[DFT (PBEsol)] OH-terminated α-cristobalite SiO2(101) with 4.9 single Si-OH groups per nm², band of the Mo-Cl stretch of Cl bonded to Mo (mixed with the skeletal bend at Mo bonded to three Cl and two O; one mode per cell) at the reacting site after the step O-MoCl4* + H2O → O-MoCl3(OH)* + HCl (earlier: MoCl5 binds at O-H and loses Cl as HCl), 1.6 nm² cell (remark: the product may have lower forms): mean length of the stretching bonds = 2.255 Å
[rev-vdW-DF2] bare Ru(0001), band of the Mo-Cl stretch of Cl bonded to Mo (one mode per cell) at the reacting site after the step MoO2Cl2 → MoOCl2* + O*, 1.0 nm² cell (remark: the product may have lower forms): mean length of the stretching bonds = 2.280 Å
[r²SCAN+rVV10] fluorinated monoclinic ZrO2(-111), with 18.0 F per nm², band of the Zr-F stretch of F bonded to Zr (6 modes per cell), 1.3 nm² cell: mean length of the stretching bonds = 1.892 Å, Cartesian force constant between the bond's two atoms (along the bond) = 22.6 eV/Å²
[r²SCAN+rVV10] hydroxylated monoclinic HfO2(-111), with 2.3 terminal OH and 2.3 bridging OH per nm², band of the symmetric C-H stretch of CH3 bonded to Si (3 modes per cell) at the reacting site after the step O-H* + SiMe3(NMe2) → O-SiMe3* + HNMe2, 1.3 nm² cell (remark: the product may have lower forms): mean length of the stretching bonds = 1.096 Å, Cartesian force constant between the bond's two atoms (along the bond) = 29.7 eV/Å²
[rev-vdW-DF2] H–Si(110) (one Si–H bond per surface Si), band of the antisymmetric Hf-Cl stretch of Cl bonded to Hf (2 modes per cell) at the reacting site after the step Si-H* + HfCl4 → Si-HfCl3* + HCl, 1.3 nm² cell (remark: the product may have lower forms): mean length of the stretching bonds = 2.309 Å
[rev-vdW-DF2] a-Al2O3 terminated by OH at an areal density of 7.2 nm⁻², band of the O-H stretch of hydrogen-bonded OH bonded to two Al (one mode per cell), 1.1 nm² cell (remark: one small patch, and a learned potential made the glass): mean length of the stretching bonds = 0.996 Å
[r²SCAN+rVV10] NH2/H-terminated AlN(10-10) (one NH2 on each surface Al, one H on each surface N), band of the antisymmetric Hf-N stretch of N bonded to two C and Hf (mixed with the rock of CH3 bonded to N; one mode per cell) at the reacting site after the step N-H* + Hf(NMe2)4 → N-Hf(NMe2)3* + HNMe2, 0.9 nm² cell (remark: the product may have lower forms): mean length of the stretching bonds = 2.083 Å
[r²SCAN+rVV10] (0001) face of beta-Si3N4 carrying 6.0 NH2 sites and 6.0 NH sites per nm², band of the antisymmetric Si-N stretch of NH bonded to two Si (one mode per cell) at the reacting site after the step N-H* + Si(nPr)Cl3 → N-Si(nPr)Cl2* + HCl, 1.5 nm² cell (remark: the product may have lower forms): mean length of the stretching bonds = 1.697 Å, Cartesian force constant between the bond's two atoms (along the bond) = 22.3 eV/Å², share of the named motion in the band = 62 %
[DFT (PBEsol)] H-passivated Ge(100)-2×1 surface made up of H–Ge–Ge–H dimers, band of the symmetric C-H stretch of CH3 bonded to N (the lower in wavenumber of 2 such; 2 modes per cell) at the reacting site after the step Ge-H* + Hf(NEtMe)4 → Ge-Hf(NEtMe)3* + HNEtMe, 1.3 nm² cell (remark: the product may have lower forms): mean length of the stretching bonds = 1.117 Å